DFT results

## ScPdB (Fmmm)
r2SCAN results
E_f: -0.82 eV per atom

## TaPt2B (Cmcm), spin-restricted
r2SCAN results
E_f: -0.58 eV per atom